Calculated properties

## Hf2NbSiC4 (Pmc21, no. 26), V_Si^0 center, 32 atoms per supercell, pure elements as reference
r2SCAN results
defect formation energy: 3.62 eV

## Cd4ZnSeTe4 (I-4m2, no. 119), Te_Cd^0 center (next to 2 Se and 2 Te), 30 atoms per supercell, pure elements as reference
r2SCAN results
defect formation energy: 2.91 eV

## TaCo6Al (P-6m2), neutral Co vacancy (site 2 of 2), 24-atom cell, from the pure elements
PBEsol results
defect formation energy: 1.61 eV

## Y2Pt5Cu5 (Pmmm), neutral Pt-on-Y antisite (6-fold site), 24-atom cell, from the pure elements
LDA results
remark: doubtful: it includes the strain energy of another functional's geometry
defect formation energy: 4.34 eV

## Sc8P3Te3S (R-3m, no. 166), S_i^0 center, 30 atoms per supercell, pure elements as reference
PET-MAD-S 1.6 (machine-learned potential) results
defect formation energy: -4.63 eV

## RuAuZn2 (P4/mmm), neutral Au-on-Zn antisite, 32-atom cell, from the pure elements
r2SCAN results
defect formation energy: 1.43 eV

## TiMo3Se4Te4 (P3m1, no. 156), V_Mo^0 center (site 2 of 3), 36 atoms per supercell, pure elements as reference
r2SCAN+rVV10 results
defect formation energy: 4.07 eV

## Sn6GeSi5 (P3m1, no. 156), V_Sn^0 center (site 4 of 6), 36 atoms per supercell, pure elements as reference
LDA results
remark: doubtful: it includes the strain energy of another functional's geometry
defect formation energy: 1.41 eV

## YNi4In (F-43m), neutral Y-on-In antisite, 24-atom cell, from the pure elements
PET-OMat-S (machine-learned potential) results
defect formation energy: -0.35 eV

## Ba3Au (Cmcm, no. 63), H_i^0 center, Au-rich limit, 24-atom supercell
HSE06 results
remark: doubtful: it includes the strain energy of another functional's geometry
defect formation energy: -0.70 eV

## Sc3Rh2PdGa3 (P31m, no. 157), V_Ga^0 center, 27 atoms per supercell, pure elements as reference
rev-vdW-DF2 results
remark: doubtful: it includes the strain energy of another functional's geometry
defect formation energy: 1.98 eV

## Yb4As3 (I-43d, no. 220), V_Yb^0 center, As-rich limit, 28-atom supercell
HSE06 results
remark: doubtful: it includes the strain energy of another functional's geometry
defect formation energy: 2.14 eV